| crystal | symmetry | method | D_calc [g/cm^3] | formation energy with respect to competing phases [meV per atom] | atomisation energy per atom [eV per atom] | electronic density of states at the Fermi level N(E_F) [per eV per atom] |
|---|---|---|---|---|---|---|
| Ba2Pt3Cd14 | R-3m, #166 | r²SCAN | 9.48 | 28 | 2.25 | 0.41 |